At the r2SCAN level, Th3Au3Pb4 (space group I-43d) shows a shear elastic modulus of 38 GPa and an elastic modulus (E) of 99 GPa.
At the r²SCAN+rVV10 level, MnC4O5N (space group C2/c) shows a shear elastic modulus of 4 GPa and an elastic modulus (E) of 12 GPa.
According to r2SCAN, OsBeSi (space group P3_112) has a shear elastic modulus of 176 GPa and an elastic modulus (E) of 431 GPa.
According to r²SCAN+U, copper chromite (CuCr2O4) (space group I4_1/amd) has a shear elastic modulus of 83 GPa and an elastic modulus (E) of 218 GPa.
At the LDA level, Ir2Nb9N8 (space group R3m) shows a shear elastic modulus of 188 GPa and an elastic modulus (E) of 476 GPa.
At the r²SCAN+U level, lithium metavanadate (LiVO3) (space group P-1) shows a shear elastic modulus of 21 GPa and an elastic modulus (E) of 54 GPa.
According to r2SCAN, ZrTa2O7 (space group Pnna) has a shear elastic modulus of 69 GPa and an elastic modulus (E) of 179 GPa.
According to r2SCAN, gamma-sodium molybdate has a shear elastic modulus of 15 GPa and an elastic modulus (E) of 39 GPa.